{"compound": "Sn6S3Te2Se", "space_group": "Cm", "method": "r2SCAN meta-GGA", "remark": "doubtful: the reference from which the result counts may be unsound", "ΔE_mix vs. Cm Sn2STe and Cm Sn2SSe [meV per atom]": 3.432}